{"formula": "kesterite Cu2ZnGeTe4", "case": "-1.5% biaxial strain in the (001) plane, other dimensions held", "xc": "GGA-PBEsol", "strain energy [meV atom⁻¹]": 4.778, "mean in-plane stress (negative in compression) [GPa]": -1.994}
{"formula": "cobalt gallium sulfide CoGa2S4", "sg": "I-4, No. 82", "xc": "GGA-PBEsol", "cell volume per atom [Å3/atom]": 19.8}
{"formula": "ordered Sr0.5Ca0.5Cl2", "sg": "P4/nmm, No. 129", "case": "2 + 2 superlattice", "xc": "GGA-PBEsol", "Hill shear modulus [GPa]": 13.42, "aggregate Young's modulus Y (VRH) [GPa]": 36.27, "Voigt-Reuss-Hill Poisson ratio ν_VRH": 0.351, "speed of sound (longitudinal, polycrystalline) [km/s]": 4.504, "polycrystalline shear wave velocity [km/s]": 2.156, "elastic-constant Debye temperature TD [K]": 244.2}
{"formula": "SnSi6C7", "sg": "R3m, No. 160", "xc": "rVV10", "calculated electronic band gap [eV]": 0.93}
{"formula": "Ca4AsSbO", "sg": "I4mm, No. 107", "xc": "r²SCAN", "effective mass of electrons [m_e]": 0.27}
{"formula": "lithium thallium iodide Li2TlI3", "sg": "P-4m2, No. 115", "case": "at 1 GPa", "xc": "PET-MAD-S 1.6 (machine-learned potential)", "cell volume per atom [Å3/atom]": 32.6}
{"formula": "ordered Mg0.5Zn0.5S0.75Te0.25", "sg": "R3m, No. 160", "xc": "LDA", "ΔEf [eV per atom]": -0.94}
{"formula": "B2 NiMn", "sg": "Pm-3m, No. 221", "case": "+0.8% uniaxial strain along [110]", "xc": "HSE", "lowest Γ-point phonon frequency excluding acoustic modes (imaginary reported as negative) [cm-1]": 250.3}
{"formula": "KAsO3", "sg": "R-3, No. 148", "xc": "HSE", "calculated electronic band gap [eV]": 5.14}
{"formula": "ordered In0.5Al0.5Sb", "sg": "P-4m2, No. 115", "xc": "PBEsol+SOC", "cell volume per atom [Å3/atom]": 31.8}
{"formula": "magnesium titanium gold silicide MgTiAu2Si2", "sg": "P-6m2, No. 187", "xc": "r2SCAN-L", "calculated electronic band gap [eV]": 0.00}
{"formula": "MgHf3N", "sg": "Pm-3m", "xc": "GGA-PBEsol", "average DOS within approximately ±0.2 eV of the Fermi level [states/eV per atom]": 0.506, "Hill shear modulus [GPa]": 74.51, "aggregate Young's modulus Y (VRH) [GPa]": 191.1, "elastic constant C11 [GPa]": 249.3, "elastic constant C12 [GPa]": 94.81, "elastic constant C44 [GPa]": 72.73}
{"formula": "Ca4Co2NiPtN4", "sg": "Fmmm, No. 69", "xc": "r2SCAN+rVV10", "average DOS within approximately ±0.4 eV of the Fermi level [states/eV per atom]": 0.522}
{"formula": "intermetallic PtCu2Al", "sg": "P4/mmm, No. 123", "xc": "r²SCAN", "mass density [g/cm3]": 11.16, "mean nearest-neighbour (NN) spacing [Å]": 2.597, "a [Å]": 3.672, "cell parameter along the c axis [Å]": 3.851, "Cu-site bond length averaged over the 13 nearest neighbours [Å]": 2.719}
{"formula": "intermetallic Mo2IrNi", "sg": "Pmmm, No. 47", "xc": "r²SCAN", "average DOS within approximately ±0.2 eV of the Fermi level [states/eV per atom]": 0.675, "average Fermi velocity [10⁵ m/s]": 3.996, "Hill shear modulus [GPa]": 138.9, "aggregate Young's modulus Y (VRH) [GPa]": 359.9, "Voigt-Reuss-Hill Poisson ratio ν_VRH": 0.295, "speed of sound (longitudinal, polycrystalline) [km/s]": 6.026}
{"formula": "ordered Ta0.5Nb0.5Cr2", "sg": "F-43m, No. 216", "xc": "MS-B86bl", "ΔEf [eV per atom]": 0.04}